First-principles data

At the PBE level, orthorhombic WTiSi2 (No. 25) shows a volume per atom of 14.8 A^3/atom.

According to WC, MgZnSe2 (R-3m) (-1% uniaxial strain along [0001]) (remark: doubtful: the gap is so narrow that the bands may be inverted) has a hole conductivity effective mass (directional harmonic mean) of 0.545 m_e.